CNH2(ads) → NH2(ads) + C(ads) on mixed-terminated (Co/Si) CoSi(100) was studied in harmonic transition-state theory on RPBE//rev-vdW-DF2 (remark: the surface itself rearranges), where its common logarithm of the rate constant of the back reaction in s⁻¹ per site, at 300 °C and unit coverages equals 2.6.